DFT results

h-boron nitride [P63/mmc], complex of a B antisite on the N site and a Mg atom occupying a B lattice site, at the measured lattice, charge +2, spin 1/2, about Cs symmetry, nucleus: B with 3 N at 1.44 to 1.47 Å, 2.66 Å from the atom with the most spin, mean of 2 alike
functional: HSE06 hybrid DFT
¹¹B quadrupolar coupling constant C_Q: 3.74 MHz
asymmetry parameter of the electric-field-gradient (EFG) tensor: 0.20
site spin magnetisation (Voronoi-cell integration): 0.004 electrons
atomic s spin population ρ_s (PAW sphere): 0.001 electrons
local p-channel spin population (PAW-sphere projection): 0.002 electrons